At the r²SCAN level, the neutral point defect Vac_As in tetragonal BeLiAs (P4/nmm, #129) (48-atom cell, from the pure elements) (remark: doubtful: it includes the strain energy of another functional's geometry) shows an energy of formation of 3.90 eV.
At the PBE+D3(BJ) level, the neutral point defect Vac_Ta in hexagonal WTaSe4 (P-6m2, #187) (24-atom cell, from the pure elements) shows an energy of formation of 3.94 eV.
According to PET-OMAD-S (machine-learned potential), the neutral point defect Vac_Al (site 2 of 5) in orthorhombic Al7PtTi4 (Pmmm, #47) (24-atom cell, from the pure elements) has an energy of formation of 2.11 eV.
According to SevenNet-l3i5 (machine-learned potential), the neutral point defect Vac_P (next to 6 Ag and 3 Ca) in trigonal Ag3Ca3AsP2 (P3, #143) (27-atom cell, from the pure elements) has an energy of formation of 1.39 eV.